DFT results

Within DFT-r2SCAN, NbN in I41md (biaxially strained by -0.75% in the (001) plane) (remark: without LO-TO splitting) is found to have a highest zone-center phonon frequency of 590 cm-1.

Within PET-OMat-S (machine-learned potential), Ca3CTe in Pm-3m (remark: without LO-TO splitting) is found to have a highest zone-center phonon frequency of 349 cm-1.

Within PET-MAD-S 1.6 (machine-learned potential), Hf2Ti2CN3 in Cm (remark: without LO-TO splitting) is found to have a highest zone-center phonon frequency of 636 cm-1.

GeBiSbTe4 in I-4m2 was studied in PET-OMat-S (machine-learned potential) (remark: without LO-TO splitting), where its highest zone-center phonon frequency equals 121 cm-1.

CsICl2 in R-3m (shear strain of +4.5% between the [0001] and [1-100] directions) was studied in DFT-PBE (remark: without LO-TO splitting), where its highest zone-center phonon frequency equals 251 cm-1.

Within PET-MAD-S 1.6 (machine-learned potential), PbZnSeTe in P3m1 (remark: without LO-TO splitting) is found to have a highest zone-center phonon frequency of 184 cm-1.

A 2D form of GeAsSe (strained +2% along both in-plane axes) was studied in DFT-PBEsol (remark: without LO-TO splitting), where its highest zone-center phonon frequency equals 317 cm-1.

MoTiSi2 in R-3m was studied in PET-OMat-S (machine-learned potential) (remark: without LO-TO splitting), where its highest zone-center phonon frequency equals 384 cm-1.